DFT results

When Ni_Fe (site 3 of 5) in Fe14AlSi in P4/mmm, #123 (site fraction 1/28) is calculated with PBEsol, the ΔE_sub is 0.36 eV.